First-principles data

Formula & Symmetry & Functional & Energy of formation [eV per atom] \\
\hline
Cs2Rb2AuI2Cl & P2/m, #10 & DFT (PBEsol) & -1.34 \\
Ag3In & I4/mmm, #139 & DFT (PBEsol) & -0.07 \\
BiSb3SeTe5 & R3m, #160 & vdW-DF2 & -0.17 \\
InGa3TlSb5 & R3m & r²SCAN+rVV10+SOC & -0.11 \\